DFT results

crystal & symmetry & system & theory & remark & result \\
\hline
Ti-Au compound TiAu$_{8}$ & I4/mmm, no. 139 & Cu dopant on an Au site (next to 11 Au and 1 Ti), 1 of 24 replaced & r²SCAN+SOC & - & density of electronic states g(E) within roughly 0.4 eV on either side of the Fermi level 0.631 states/eV per atom \\
CaAg2Zn2 & I4/mmm & - & MS-B86bl & - & density of electronic states g(E) within roughly 0.4 eV on either side of the Fermi level 0.417 states/eV per atom \\
tungsten ruthenium selenide (W$_{2}$RuSe$_{4}$) & P$\bar{1}$, no. 2 & Br dopant on a Se site (site 3 of 4), 1 of 16 replaced & r²SCAN+D3(BJ)+SOC & doubtful: it includes the strain energy of another functional's geometry & substitution energy 0.54 eV \\
AlB2-type WB2 & P6/mmm & - & DFT-PBEsol & - & density of electronic states g(E) within roughly 0.4 eV on either side of the Fermi level 0.432 states/eV per atom \\
Ti$_{4}$AuC$_{2}$As & P$\bar{6}$m2, no. 187 & Ag dopant on an Au site, 1 of 4 replaced & DFT-PBEsol & - & substitution energy 0.73 eV \\
Sc-Au-In compound Sc$_{3}$AuIn$_{2}$ & P4/mmm, no. 123 & - & HSE03 & - & density of electronic states g(E) within roughly 0.4 eV on either side of the Fermi level 0.664 states/eV per atom \\
Sr-Pd-Ga compound Sr$_{2}$Pd$_{2}$Ga & C2/c, no. 15 & - & WC & doubtful: it includes the strain energy of another functional's geometry & enthalpy of formation -0.74 eV/atom \\
ordered Mg$_{0.4}$Zn$_{0.6}$S & I$\bar{4}$m2, no. 119 & (100) surface, 5.8 Å thin film & r²SCAN+D3(BJ) & - & E$_{vac}$ − E$_{CBM}$ 3.25 eV \\